{"formula": "CH₃O adsorbed on Mo(110) already carrying 2.9 (CH₃)₃CN adsorbates per square nanometre", "case": "lateral cell area: 1.75 nm²", "xc": "r2SCAN+rVV10//rev-vdW-DF2", "remark": "the same calculation in rev-vdW-DF2 missed its lab check on clean surfaces", "ΔE_form with CH₄, H₂O and H₂ gases as the energy reference [eV]": -0.27}
{"formula": "interstitial O near the interface of HfO2/SiO2 on Si(001)", "case": "0.6 Å into the Si from interface 1, the upper (001) face of Si against SiO2, bonded to 2 Si at charge 0, bonded to 2 Si at charge -2, Fermi level at the VBM of Si, against O2 molecules", "xc": "r2SCAN meta-GGA", "remark": "one site in one model; its rebonding leaves an atom further out short of a bond; not converged with the cell's size; its depth differs with its charge; not checked against measurements", "formation energy (q = -1) [eV]": -1.40}